Calculated properties

Q: What does HSE06 hybrid DFT give for Ti4Pt4In2BiSb in I-4, #82 (uniaxial strain ε = +1.5% along [110])?
A: The theoretical band gap is 1.16 eV.